DFT results

Compound	Case	Theory	Remark	¹⁷O quadrupolar coupling constant C_Q [MHz]
InGaZnO4 quenched into the amorphous state at 270 K ps⁻¹	O atom (bonded to 2 In and 1 Ga at 1.83 to 2.24 Å), defect-free, quenched sample 2	r²SCAN with semicore states	such values missed their lab check; a learned potential made the glass	4.95